tetragonal Ru3CuAl4 [P4/mmm], neutral Ru vacancy (site 1 of 3), 32-atom cell, chemical potentials of the pure elements
functional: DFT (r2SCAN)
formation enthalpy: 1.47 eV

monoclinic ordered In0.2Ga0.2Al0.6P [Cm], neutral P vacancy (site 3 of 5), 30-atom cell, chemical potentials of the pure elements
functional: DFT (PBEsol)
formation enthalpy: 4.12 eV

orthorhombic Sr2CaAu [Cmcm], Na atom occupying a Ca lattice site, 1/6 substitution
functional: vdW-DF-cx
electronic density of states near the Fermi level (within about 0.4 eV): 0.838 states/eV per atom

rhombohedral Ru2IrCo2 [R3m]
functional: DFT (PBEsol)
enthalpy of formation: 0.14 eV atom⁻¹

monoclinic Ca2FeReO6 [P2_1/c], (010) slab, 5.5 Å thick film
functional: hybrid DFT (HSE06)
total magnetic moment per atom: 0.30 μ_B/atom

trigonal CsFeGaF6 [P312]
functional: r²SCAN+rVV10
remark: doubtful: it includes the strain energy of another functional's geometry
enthalpy of formation: -2.81 eV atom⁻¹

Ba3Pt4Sn4 [I-43m]
functional: DFT (PBEsol)
lattice parameter a: 8.378 Å

rhombohedral Lu2PbCl2 [R-3m], 2D sheet, 1L
functional: vdW-DF-cx
vacuum work function: 3.38 eV

orthorhombic Ca3InN3 [Cmcm], (001) slab, 7.5 Å thick film
functional: DFT (PBEsol)
surface energy: 0.65 J/m^2

hexagonal CaSb [P6_3/mmc], (10-10) slab, 8.2 Å thick film
functional: DFT (PBEsol)
vacuum work function: 3.02 eV

orthorhombic Mg3CrN4 [Pmn2_1]
functional: PET-OMat-S (machine-learned potential)
enthalpy of formation: -0.79 eV atom⁻¹

tetragonal TiWMo2Si8 [P4/mmm], neutral Ti vacancy, 48 atoms per supercell
functional: DFT (r2SCAN)
average outward breathing displacement of the defect's nearest neighbours: -0.031 Å
maximum host-atom displacement Δr_max: 0.047 Å

tetragonal LaPdSb2 [P4/nmm], (100) slab, 6.7 Å thick film
functional: HISS+SOC
remark: doubtful: it includes the strain energy of another functional's geometry
surface energy: 0.95 J/m^2

hexagonal Pt2B [P6_3/mmc], (10-11) slab, 9.8 Å thick film
functional: optPBE-vdW
calculated E_gap: 0.00 eV

orthorhombic Ba2CuGa7 [C222], Zn atom occupying a Ga lattice site (site 1 of 5), 1/21 substitution
functional: hybrid DFT (HSE06)
electronic density of states near the Fermi level (within about 0.4 eV): 0.319 states/eV per atom

hexagonal ScZnIn [P-62m], (10-10) slab, 6.6 Å thick film
functional: r²SCAN+SOC
remark: doubtful: it includes the strain energy of another functional's geometry
surface energy: 1.26 J/m^2